| crystal | space group | system | theory | remark | result |
|---|---|---|---|---|---|
| monoclinic Fe-Co-Pd compound Fe₂Co₃Pd₄ | C2/m, monoclinic | - | r2SCAN | - | N(E) within ~0.2 eV of E_F 0.528 states/eV per atom; spin polarization ratio near the Fermi energy -60.72 %; largest atomic spin magnetic moment 3.307 Bohr magnetons |
| Mg2ZnSb2 | P3m1 | - | LDA | - | N(E) within ~0.2 eV of E_F 0.122 states/eV per atom |
| trigonal Ru-Rh compound RuRh | P3̄m1, trigonal | uniaxial [112̄0] strain of +3% | LAK | - | N(E) within ~0.2 eV of E_F 1.198 states/eV per atom |
| tetragonal Mg-Sc-Co compound Mg₂Sc₂Co | I4/mmm, tetragonal | at 2 gigapascals | LDA | - | N(E) within ~0.2 eV of E_F 0.669 states/eV per atom; spin polarization ratio near the Fermi energy -3.14 %; largest atomic spin magnetic moment 0.404 Bohr magnetons |
| LiGe2 | R-3m | +3% uniaxial strain along [0001], other dimensions held | SCAN+rVV10 | - | N(E) within ~0.2 eV of E_F 0.350 states/eV per atom; average v_F 6.850 10⁵ m/s |
| SnGe2STe2 | P-3m1 | - | r2SCAN | - | N(E) within ~0.2 eV of E_F 0.035 states/eV per atom |
| rhombohedral barium copper arsenide BaCu₄As₂ | R3̄m, rhombohedral | +1.6% (0001) biaxial strain, out-of-plane dimension fixed | LDA | - | N(E) within ~0.2 eV of E_F 0.221 states/eV per atom |
| full-Heusler FeCo₂Ge | - | biaxial ε_∥ = -2%, (110) plane | LDA | doubtful: the average over energy may be far from the value at the Fermi level itself, and can even change the other way | N(E) within ~0.2 eV of E_F 1.398 states/eV per atom |
| Mg2In6N | Fm-3m | - | r2SCAN | doubtful | N(E) within ~0.2 eV of E_F 0.308 states/eV per atom |
| Mn3AsCl2Br | Pm | -1.5% biaxial strain in the (010) plane | LDA | - | N(E) within ~0.2 eV of E_F 0.738 states/eV per atom; spin polarization ratio near the Fermi energy -88.49 %; largest atomic spin magnetic moment 4.458 Bohr magnetons |
| orthorhombic Ti-Nb-Ni-Pt compound TiNb₅NiPt | Pmm2, orthorhombic | biaxial ε_∥ = +1.5%, (100) plane | r²SCAN+SOC | - | N(E) within ~0.2 eV of E_F 0.788 states/eV per atom |
| trigonal Ni-Cu compound NiCu₂ | P3̄m1, trigonal | - | LAK | - | N(E) within ~0.2 eV of E_F 0.601 states/eV per atom; average v_F 4.820 10⁵ m/s |
| tetragonal Pt-Ni-Bi compound Pt₆NiBi | P4/mmm, tetragonal | - | OFR2 | - | N(E) within ~0.2 eV of E_F 1.217 states/eV per atom; spin polarization ratio near the Fermi energy -42.20 %; largest atomic spin magnetic moment 0.951 Bohr magnetons |
| rhombohedral Sc-Pd-In compound Sc₄Pd₃In | R3̄m, rhombohedral | - | AM05 | - | N(E) within ~0.2 eV of E_F 0.669 states/eV per atom |
| TiRh2Al5 | Cm | +0.8% uniaxial strain along [001] | PBEsol | - | N(E) within ~0.2 eV of E_F 0.527 states/eV per atom; strain energy E_s 0.485 meV per atom; uniaxial stress σ (positive in tension) 1.257 GPa |
| monoclinic La-Cu-Ga compound La₃Cu₂Ga₄ | C2/m, monoclinic | - | r2SCAN | - | N(E) within ~0.2 eV of E_F 0.566 states/eV per atom |